| formula | system | method | remark | activation barrier for moving 10 Å from the ground-state site [eV] |
|---|---|---|---|---|
| interstitially incorporated Ir in amorphous Al2SiO5 | 0 charge state, average over supercells | HSE06 on r²SCAN geometries | not checked against measurements; a learned potential made the glass | 2.18 |
| a-C:H (36% H) containing one added Ag atom | +1 charge state, average over supercells | r2SCAN | not checked against measurements; the glass is a bond-switching model | 1.37 |
| a-SiOₓ, x = 1.5, with a single Ag interstitial | 0 charge state, average over supercells | r²SCAN+rVV10 on r²SCAN geometries | not checked against measurements; the glass is a bond-switching model; charge or spin leaves the guest in some cells | 1.09 |
| additional strontium atom in an amorphous SiBCN matrix containing 8% hydrogen | 0 charge state, average over supercells | DD-PBE0 on r²SCAN geometries | not checked against measurements; the glass is a bond-switching model; the guest binds to a flaw of the glass in some cells | 2.61 |
| interstitially incorporated La in amorphous Al3O3N | +3 charge state, average over supercells | r²SCAN+rVV10 on r²SCAN geometries | not checked against measurements; a learned potential made the glass | 4.74 |
| an extra W atom in organosilicate glass (SiCOH) with one methyl group to three Si | charge +1, mean over cells | PBEsol on r²SCAN geometries | not checked against measurements; the glass is a bond-switching model; charge or spin leaves the guest in some cells; an electronic state is unsure; a lower path may be missing; a saddle is unconfirmed | 3.13 |
| interstitially incorporated Fe in amorphous HfO2 | +2 charge state, average over supercells | HSE06 on r²SCAN geometries | not checked against measurements; a learned potential made the glass; a lower path may be missing | 2.84 |
| interstitially incorporated Mo in amorphous Sc2O3 | +4 charge state, average over supercells | r2SCAN | not checked against measurements; a learned potential made the glass; a lower path may be missing | 5.58 |
| Ir-atom interstitial in amorphous SiCN:H film material with hydrogen concentration of 21 at.% | 0 charge state, average over supercells | DD-PBE0 on r²SCAN geometries | not checked against measurements; the glass is a bond-switching model; charge or spin leaves the guest in some cells; the guest binds to a flaw of the glass in some cells; the glass settles at the lowest site, which raises the barrier; a lower path may be missing | 5.15 |
| interstitially incorporated Mn in amorphous HfO2 | +2 charge state, average over supercells | PBEsol on r²SCAN geometries | not checked against measurements; a learned potential made the glass | 2.72 |
| single Sr impurity in hydrogenated a-SiC with 42% H | 0 charge state, average over supercells | r2SCAN | not checked against measurements; the glass is a bond-switching model; a lower path may be missing; charge or spin leaves the guest in some cells | 2.78 |
| Si-rich a-SiN:H (13% H) containing one added Ag atom | 0 charge state, average over supercells | r²SCAN+rVV10 on r²SCAN geometries | not checked against measurements; the glass is a bond-switching model; the guest binds to a flaw of the glass in some cells; a lower path may be missing | 1.80 |
| excess Ti atom dissolved in porous OSG (SiCOH) at two methyl groups per three Si | +1 charge state, average over supercells | PBEsol on r²SCAN geometries | not checked against measurements; the glass is a bond-switching model; a lower path may be missing; an electronic state is unsure | 2.15 |
| an extra La atom in amorphous MgAl2O4 | charge +3, mean over cells | r2SCAN | not checked against measurements; a learned potential made the glass; a lower path may be missing | 4.39 |
| Si-rich a-SiN:H (13% H) containing one added Y atom | +1 charge state, average over supercells | r²SCAN+rVV10 on r²SCAN geometries | not checked against measurements; the glass is a bond-switching model | 3.55 |
| interstitially incorporated La in amorphous Ga2O3 | +3 charge state, average over supercells | HSE06 on r²SCAN geometries | not checked against measurements; a learned potential made the glass | 3.63 |